Within rev-vdW-DF2, a monoclinic PtPdSi2(010) slab in P2_1/m, #11 (t_film = 3.6 Å) (remark: doubtful: it includes the strain energy of another functional's geometry) is found to have a surface energy of 1.38 J/m2.